DFT results

orthorhombic Hf2Pd2SiGe3 [Amm2, orthorhombic]; PBEsol; density of states within about 0.2 eV of the Fermi level: 0.368 states/eV per atom
trigonal Mn3Pb3Se5Te [P3m1, trigonal]; HSE06; computed band gap: 0.89 eV